When rhombohedral LaPtAl$_{4}$Ge$_{2}$ (#166) is calculated with DFT (PBEsol) (remark: without LO-TO splitting), the highest zone-center phonon is 316 cm⁻¹.